Computed values

Task: estimate the RPBE//rev-vdW-DF2 result for Ru(Me-amd)2(CO)2 adsorbed on Ru(0001) precovered with 13.2 Al per nm² (1.59 nm² cell, Me-amd: N,N'-dimethylacetamidinate) (remark: the same calculation in rev-vdW-DF2 missed its lab check on clean surfaces; the search may have missed a lower arrangement of the layer).
Answer: Ead (negative = bound) 0.37 eV

Q: What does HSE06-D3//r²SCAN+rVV10 give for N2 adsorbed on fluorinated bixbyite Y2O3(111), with 3.1 bridging F per nm² (coverage 0.52 per nm², intact) (remark: not checked against measurements)?
A: The energy of adsorption, negative when adsorption is favorable is -0.33 eV.

Q: What does rev-vdW-DF2 give for (dimethylamino)trimethylsilane (DMATMS) adsorbed on the bare TiC(100) surface (not dissociated, surface concentration 0.82E14 cm-2) (remark: the same calculation in r2SCAN+rVV10 missed its lab check)?
A: The energy of adsorption, negative when adsorption is favorable is -0.95 eV.

Task: estimate the optB88-vdW//rev-vdW-DF2 result for atomic I on the (111) facet of Rh precovered with 1.9 MeCp ligands per square nanometre (A = 1.57 nm²) (remark: the same calculation in rev-vdW-DF2 missed its lab check on clean surfaces).
Answer: Ead (negative = bound) -3.31 eV

Task: estimate the r²SCAN+rVV10//rev-vdW-DF2 result for AlH3(N(CH3)3) adsorbed on Al-terminated RuAl(100) precovered with 7.4 CO per nm² (A = 1.07 nm²) (remark: the same calculation in rev-vdW-DF2 missed its lab check on clean surfaces).
Answer: Ead (negative = bound) -2.72 eV and ΔΔE_ads vs. clean surface (positive = weaker binding) -0.39 eV

Q: What does r²SCAN+rVV10 give for SiH2(NHtBu)2 adsorbed on bare In0.5Ga0.5As(110) (not dissociated, surface concentration 0.51E14 cm-2) (remark: this method missed its lab check; the alloy is an ordered stand-in)?
A: The energy of adsorption, negative when adsorption is favorable is -1.21 eV.

Task: estimate the RPA@PBEsol//r²SCAN+rVV10 result for Mo(CO)6 on fully dehydroxylated α-quartz SiO2(0001), closed by siloxane bridges (not dissociated, surface concentration 0.70E14 cm-2) (remark: not checked against measurements).
Answer: energy of adsorption, negative when adsorption is favorable -0.28 eV

Task: estimate the optB88-vdW//rev-vdW-DF2 result for Si2H6 adsorbed on Si-terminated CoSi2(111) precovered with 2.7 Me-amd per nm² (1.49 nm² cell, Me-amd: N,N'-dimethylacetamidinate) (remark: the same calculation in rev-vdW-DF2 missed its lab check on clean surfaces; the layer has a lower arrangement that the search missed).
Answer: Ead (negative = bound) -0.90 eV

Task: estimate the rev-vdW-DF2//r²SCAN+rVV10 result for acetylacetone (enol) adsorbed on bare α-Al2O3(1-102) (not dissociated, surface concentration 0.82E14 cm-2) (remark: at best metastable, as a reacted form is lower in r2SCAN+rVV10).
Answer: energy of adsorption, negative when adsorption is favorable -1.81 eV

Task: estimate the optB88-vdW//rev-vdW-DF2 result for chd adsorbed on Ir(111) precovered with 1.9 (MeCp) per nm² (1.61 nm² cell, chd: 1,3-cyclohexadiene) (remark: the same calculation in rev-vdW-DF2 missed its lab check on clean surfaces).
Answer: Ead (negative = bound) -2.12 eV

Q: What does RPBE-D3//r²SCAN+rVV10 give for CoCp(CO)2 adsorbed on Si(110), with one H on each top Si atom (not dissociated, surface concentration 0.80E14 cm-2) (remark: not checked against measurements)?
A: The energy of adsorption, negative when adsorption is favorable is -0.41 eV.

Q: What does r²SCAN+rVV10//rev-vdW-DF2 give for RuCl2(CO)3 adsorbed on Ru/Si-terminated CsCl-type RuSi(110) precovered with 16.5 Ru per nm² (A = 0.97 nm²) (remark: the same calculation in rev-vdW-DF2 missed its lab check on clean surfaces; the program warned about an electronic state; an adsorbed state may be short-lived; it may split as it lands)?
A: The Ead (negative = bound) is -6.80 eV and the ΔΔE_ads vs. clean surface (positive = weaker binding) is -3.43 eV.

Q: What does r²SCAN+rVV10//rev-vdW-DF2 give for SiI3N(C(CH3)(NCH(CH3)2))(CH(CH3)2) adsorbed on Ni/Si-terminated NiSi(010) (axes b < a < c) (remark: the same calculation in rev-vdW-DF2 missed its lab check; the surface itself rearranges; a lower, chelated state may have been missed)?
A: The Ead (negative = bound) is -1.00 eV and the ΔEf (references: CH4(g), NH3(g), SiH4(g), HI(g), H2(g)) is 3.91 eV.

Q: What does rev-vdW-DF2 give for Zn(C2H5)(acac)/Pt(111) (acac: acetylacetonate) (remark: this method missed its lab check; a bond is so stretched that an adsorbate may be little more than its pieces; a pose with a barely broken bond is lower; some starts fell apart, so it may be short-lived)?
A: The Ead (negative = bound) is -2.46 eV and the formation energy referenced to solid Zn and gas-phase CH4, H2O and H2 is 4.51 eV.

Task: estimate the RPBE-D3//r²SCAN+rVV10 result for SF6 on an initially clean (111) surface of Cu2O (not dissociated, surface concentration 0.81E14 cm-2) (remark: not checked against measurements; at best metastable, as a reacted form is lower in r2SCAN+rVV10).
Answer: energy of adsorption, negative when adsorption is favorable -0.28 eV

Task: estimate the RPBE//rev-vdW-DF2 result for Rh(CH2CHCH2)(CO)2 adsorbed on the mixed aluminum/rhodium-terminated (110) face of RhAl already covered with 7.9 hydrogen atoms per square nanometer (A = 1.01 nm²) (remark: the same calculation in rev-vdW-DF2 missed its lab check on clean surfaces).
Answer: Ead (negative = bound) -0.63 eV and ΔΔE_ads vs. clean surface (positive = weaker binding) 0.84 eV

Q: What does r²SCAN+rVV10//rev-vdW-DF2 give for AlH3(N(CH3)3) adsorbed on Mo(110) precovered with 2.9 (CH3)3CN per nm² (A = 1.75 nm²) (remark: the same calculation in rev-vdW-DF2 missed its lab check on clean surfaces; it may split as it lands)?
A: The Ead (negative = bound) is -3.08 eV.

Task: estimate the optB88-vdW//rev-vdW-DF2 result for CH3 adsorbed on the mixed aluminum/scandium-terminated (111) face of Al3Sc already covered with 8.6 bromine atoms per square nanometer (A = 1.16 nm²) (remark: the same calculation in rev-vdW-DF2 missed its lab check on clean surfaces).
Answer: Ead (negative = bound) -1.23 eV and ΔΔE_ads vs. clean surface (positive = weaker binding) 0.92 eV

Task: estimate the RPBE-D3//r²SCAN+rVV10 result for H2 on GaN(0001) with 75% of top Ga sites capped by NH2 and 25% by NH3 (not dissociated, surface concentration 0.95E14 cm-2) (remark: not checked against measurements; the slab has an unscreened polarization field).
Answer: energy of adsorption, negative when adsorption is favorable -0.07 eV

Q: What does r²SCAN+rVV10 give for CO on pristine rutile-type GeO2(110) (not dissociated, surface concentration 0.93E14 cm-2) (remark: depends on the slab's thickness)?
A: The energy of adsorption, negative when adsorption is favorable is -0.63 eV.

Q: What does r²SCAN+rVV10//rev-vdW-DF2 give for Si2Cl6/Si-terminated NbSi2(10-12) with an I precoverage of 5.2 nm⁻² (A = 1.53 nm²) (remark: the same calculation in rev-vdW-DF2 missed its lab check on clean surfaces)?
A: The Ead (negative = bound) is -0.61 eV and the ΔΔE_ads vs. clean surface (positive = weaker binding) is -0.07 eV.

Task: estimate the r²SCAN+rVV10//rev-vdW-DF2 result for SiH3Cl adsorbed on Si-terminated PtSi(011) (axes b < a < c) carrying 5.1 preadsorbed F per nm² (A = 1.58 nm²) (remark: the same calculation in rev-vdW-DF2 missed its lab check on clean surfaces).
Answer: Ead (negative = bound) -0.41 eV and ΔΔE_ads vs. clean surface (positive = weaker binding) -0.06 eV

Task: estimate the ωB97M-V//r²SCAN+rVV10 result for BCl3 on AlN(0001) carrying F at a 3:4 ratio to the top Al atoms (not dissociated, surface concentration 1.00E14 cm-2) (remark: not checked against measurements; the slab has an unscreened polarization field; a bond of the surface opens).
Answer: energy of adsorption, negative when adsorption is favorable -2.01 eV

Q: What does HSE06-D3//r²SCAN+rVV10 give for AsH3 adsorbed on the fluorinated wurtzite ZnO(10-10) surface with a surface F density of 11.9 nm⁻² (not dissociated, surface concentration 0.75E14 cm-2) (remark: not checked against measurements; the surface is metastable, as it has a lower form)?
A: The energy of adsorption, negative when adsorption is favorable is -0.57 eV.